DFT results

## C10H9Cl2N3Zn in P-1
r2SCAN+rVV10 results
electron effective mass along a direction 11° from [10−1]: 3.6 mₑ
conduction-band effective mass 27° off the bc-plane normal: 17 mₑ
conduction-band effective mass at 6° to the b direction: 33 mₑ

## AgNiF5 in C2/c
r2SCAN+U results
bulk modulus divided by modulus of rigidity: 2.10
speed of longitudinal sound waves: 3.87 km/s
transverse wave speed c_T: 2.09 km/s
average elastic wave velocity v_m: 2.33 km/s
Debye characteristic temperature: 294 K
κ_L,min: 0.80 W/mK

## calcium rhodium iridium phosphide Ca2RhIr3P4 in P-4m2
r²SCAN results
average Bader volume per Ca atom: 12.2 Å³
average Bader volume per Rh atom: 17.2 Å³
average Bader volume per Ir atom: 19.8 Å³
average Bader volume per P atom: 15.1 Å³

## half-Heusler TmNiSb
r²SCAN results
bulk modulus divided by modulus of rigidity: 1.54
speed of longitudinal sound waves: 4.52 km/s
transverse wave speed c_T: 2.67 km/s
average elastic wave velocity v_m: 2.96 km/s
Debye characteristic temperature: 322 K
κ_L,min: 0.74 W/mK

## SrTeS3 in Pna21
HSE results
calculated E_gap: 2.01 eV

## lithium silver indium sulfide LiAgIn2S4 in I-4
r²SCAN results
bulk modulus: 48 GPa

## intermetallic Ba2PdGa7 in P-4m2
r²SCAN results
distance between nearest gallium atoms: 2.60 angstrom
shortest Pd–Ga bond length: 2.60 angstrom
shortest Ba–Ga bond length: 3.46 angstrom

## Hf4AgIn3 in I4/mmm
r²SCAN results
cell volume per atom: 20.8 Å³ per atom